Computed values

Ni2Al3 ALD (thermal, substrate: Al-terminated Ni2Al3(10-11), pulse 1: Ni(CH2CHCH2)2, pulse 2: AlH3(N(CH3)3)), doses: 10 Pa for 2 s then 100 Pa for 10 s, with 5 s purges / a mean-field microkinetic model on r²SCAN+rVV10//rev-vdW-DF2 (worse than guessing on published processes) (remark: this model missed its lab check; growth from the precursor alone may be false; the precursor already loosens a ligand as it lands; the model has no sink for the precursor's carbon, so any that stays limits growth; the cycles deposit an excess of the co-reactant's metal, off the film's composition, with solid C favoured; the co-reactant alone keeps depositing its own metal; not yet steady) / net Al growth per cycle (200 °C): 25000 atoms/nm² / net Ni growth per cycle (200 °C): 1.1 atoms/nm²
thermal ALD of CuAl2 on Al/Cu-terminated θ-CuAl2(101) from [CuI]3, then Al(CH3)2Cl, then H2, doses: 10 Pa for 2 s then 100 Pa for 10 s then 100 Pa for 10 s, with 5 s purges / a mean-field microkinetic model on r²SCAN+rVV10//rev-vdW-DF2 (worse than guessing on published processes) (remark: this model missed its lab check; growth may be false or begin too cold, as the functionals may put it too far downhill; growth from the precursor alone may be false; saturation is unsure, as dense layers rebuild the surface; unlimited, CVD-like growth from an endless supply of gas, off the film's composition, with solid CuI favoured) / net Al growth per cycle (100 °C): 0.00 atoms/nm² / net Cu growth per cycle (100 °C): 68 atoms/nm²
thermal ALD of RuAl on Al/Ru-terminated RuAl(110) from [RuCl2(CO)3]2, then Al(C2H5)3, doses: 10 Pa for 2 s then 100 Pa for 10 s, with 5 s purges / a mean-field microkinetic model on rev-vdW-DF2 (worse than guessing on published processes) (remark: this model missed its lab check; growth from the precursor alone may be false; the model has no sink for the precursor's carbon, so any that stays limits growth; unlimited, CVD-like growth from an endless supply of gas; the amount may depend on the film's assumed reach) / net Al growth per cycle (200 °C): 50 atoms/nm² / net Ru growth per cycle (200 °C): 36 atoms/nm²
thermal ALD of CuAl on Al/Cu-terminated η2-CuAl(001) (axes b < c < a) from Cu(acac)2, then AlI3, then H2, doses: 10 Pa for 2 s then 100 Pa for 10 s then 100 Pa for 10 s, with 5 s purges, acac: acetylacetonate / a mean-field microkinetic model on RPBE//rev-vdW-DF2 (worse than guessing on published processes) (remark: this model missed its lab check; growth from the precursor alone may be false; the precursor already loosens a ligand as it lands; the model has no sink for the precursor's carbon, so any that stays limits growth; saturation is unsure, as dense layers rebuild the surface; etching; that may be false, as this functional puts deposition too far uphill; the amount may depend on the film's assumed reach; etching may be this functional's error) / net Al growth per cycle (400 °C): -7.5 atoms/nm² / net Cu growth per cycle (400 °C): -7.5 atoms/nm²
thermal ALD of CoAl on Al/Co-terminated CoAl(110) from CoCl2, then Al(CH3CH(CH2)CH3)3, doses: 10 Pa for 2 s then 100 Pa for 10 s, with 5 s purges / a mean-field microkinetic model on optB88-vdW//rev-vdW-DF2 (worse than guessing on published processes) (remark: this model missed its lab check; growth may be false or begin too cold, as the functionals may put it too far downhill; growth from the precursor alone may be false; self-limited growth, off the film's composition, with solid C favoured) / net Al growth per cycle (100 °C): 0.00 atoms/nm² / net Co growth per cycle (100 °C): 3.6 atoms/nm² / net Al growth per cycle (200 °C): 0.0053 atoms/nm² / net Co growth per cycle (200 °C): 3.4 atoms/nm² / net Al growth per cycle (300 °C): 0.050 atoms/nm² / net Co growth per cycle (300 °C): 3.6 atoms/nm²